r2SCAN+rVV10 run on C7H7BrSe in Pna21 finished: average volume per atom = 12 Å3/atom
GW (G0W0 from HSE06) run on ordered Hg0.5Cd0.5Te0.5S0.5 in No. 160 finished: computed minimum vertical gap between the valence and conduction bands = 0.50 eV, quasiparticle residue at the top of the valence band = 0.70, CBM quasiparticle weight Z = 0.72
HSE06 run on C14H14Br2O2Se in P-1 finished: computed bandgap energy = 3.0 eV
r2SCAN shifted to the HSE06 gap+SOC run on cesium uranyl bromide in No. 14 finished: n(0) = 1.78, ε_∞ = 3.16, refractive index at 589 nm = 1.83, long-wavelength birefringence = 0.042, Δn(589 nm) = 0.065, Abbe number V_d = 17
r²SCAN run on LiScPu2S4 in No. 10 finished: density of states at the Fermi level = 0.29 per eV per atom
r²SCAN run on CaPb3 in No. 221 finished: zz component of the Ca electric-field-gradient tensor in its principal axis system = 0.00 ×10²¹ V/m², zz component of the Pb electric-field-gradient tensor in its principal axis system = 27.0 ×10²¹ V/m², EFG asymmetry parameter η at the Pb site = 0.00
r²SCAN run on Zr2Fe2Si2C in No. 12 finished: average volume per atom = 14 Å3/atom
r2SCAN+rVV10 run on C3H16F7N in No. 173 finished: ΔH_f = -1.0 eV per atom